{"formula": "YPt2B", "sg": "No. 153", "case": "iridium dopant on a platinum site, 1 in 18", "xc": "r²SCAN", "a-axis length [Å]": 5.332, "c [Å]": 7.911, "avg. dopant–NN distance (2 neighbors) [Å]": 2.039, "relative variation of the volume per atom [%]": -0.237}
{"formula": "HfTaS2Se2", "sg": "No. 8", "case": "freestanding sheet, 1 layer", "xc": "OFR2", "electronic DOS in a window of about ±0.2 eV centered on the Fermi energy [states/eV per atom]": 0.388}
{"formula": "CsHgBrICl", "sg": "No. 11", "xc": "r²SCAN", "heat of formation [eV atom⁻¹]": -1.25}
{"formula": "Zr4AuAg", "sg": "No. 123", "case": "(101) surface, 12.5 Å film", "xc": "GGA-PBEsol", "electronic DOS in a window of about ±0.2 eV centered on the Fermi energy [states/eV per atom]": 0.856}